Computed values

compound; space group; functional; result
Ba6H8S; R-3, No. 148; r2SCAN; "shortest Ba–H distance 2.63 angstrom; shortest Ba–S distance 3.15 angstrom"
YAg5 intermetallic; F-43m, No. 216; r2SCAN; "minimum Ag–Ag interatomic distance 2.73 angstrom; shortest Y–Ag distance 3.22 angstrom"